compound & symmetry & theory & remark & formation energy referenced to the Pm-3m phases of CaSn3Se4 and CaSn3S4 [meV atom⁻¹] \\
\hline
Ca1 S3 Se1 Sn3 & P4/mmm, tetragonal & LDA & doubtful: it includes the strain energy of another functional's geometry & 12.91 \\
CaSn3Se3S & Pm-3m & LDA & doubtful: it includes the strain energy of another functional's geometry & 15.20 \\